Computed values

## AlSb (F-43m) with Be replacing 3.12% of the Al atoms (5.4×10²⁰ cm⁻³), periodic array of neutral dopants, at the undoped r2SCAN+rVV10 lattice, no spin-orbit coupling
LAK on r²SCAN geometries results
remark: not checked against measurements
Fermi level below the valence band edge (undoped host with as many holes in jellium): 0.180 eV

## SiGe (F-43m) with V replacing 1.56% of the Si atoms (3.7×10²⁰ cm⁻³), ordered alloy, periodic array of neutral dopants, at the undoped r2SCAN lattice, no spin-orbit coupling
LAK on r²SCAN geometries results
remark: not checked against measurements
Fermi level below the valence band edge (undoped host with as many holes in rigid bands): 0.187 eV
density of states at the Fermi level (undoped host with as many holes in rigid bands): 3.1e+21 per eV per cm³